(100)-oriented Si0.5Ge0.5 in the 2×1 dimer reconstruction with one chemisorbed H at every dimer atom, reacted EtCOOH (turned into C3H7O2 (with H from the slab, on Si)), adsorbate coverage of 0.82 per nm² by r2SCAN on r2SCAN+rVV10 geometries (remark: one random arrangement of the alloy; other products may be lower) => ΔE_vac relative to the adsorbate-free surface -0.35 eV
4H-SiC, O interstitial, minimum-energy geometry along the jump path by HSE06 (remark: not checked against measurements) => relaxation volume (charge state -2, electron reservoir at the VBM) 10.1 Å^3, relaxation volume of the defect with charge -2, electron chemical potential at the CBM 9.4 Å^3
Al,Ge-codoped polar orthorhombic (Pca2_1) Hf0.5Zr0.5O2 with Al on 12.5% and Ge on 6.25% of the cation sites and compensating vacancies on 3.12% of the O sites, at zero stress, single quasirandom Hf13Zr13Al4Ge2O62 supercell without domain walls, tensor axes: 1 long axis, 3 along P (P = 0 in fluorite) by r2SCAN+rVV10 (remark: not checked against measurements; the polar phase is strongly distorted) => stiffness coefficient C11 239 GPa, stiffness coefficient C22 323 GPa, stiffness coefficient C33 306 GPa, stiffness coefficient C23 120 GPa, stiffness coefficient C13 63 GPa, stiffness coefficient C12 98 GPa
the gas-phase ligand exchange NiCl2 + AlH3 → NiHCl + AlH2Cl by ωB97X-D3(BJ) => Ni-H distance (new bond, first product) 1.52 Å, Mayer bond order between the newly bonded Ni and H atoms in the first product 0.96, partial atomic charge (Hirshfeld) on Ni in product 1 0.42 e, length of the newly formed Al–Cl bond in the second product 2.10 Å, MBO of the newly formed Al–Cl bond in product 2 1.18, Hirshfeld atomic charge of Al in the second reaction product 0.52 e